{"formula": "Sc3PdGa", "sg": "Cmcm, orthorhombic", "xc": "r2SCAN meta-GGA", "mean Bader basin volume (Sc) [Å³]": 13.9, "mean Bader basin volume (Pd) [Å³]": 28.2, "mean Bader basin volume (Ga) [Å³]": 26.2}
{"formula": "AuAlTe", "sg": "C2/m, monoclinic", "xc": "r2SCAN+rVV10", "states at the Fermi level [per eV per atom]": 0.084}
{"formula": "RbNaPbO3", "sg": "C2/c, monoclinic", "xc": "r2SCAN meta-GGA", "mean electron effective mass [electron masses]": 0.44}
{"formula": "Ni2Zn3Si", "sg": "Fd-3m, cubic", "xc": "r2SCAN meta-GGA", "bulk modulus [GPa]": 153}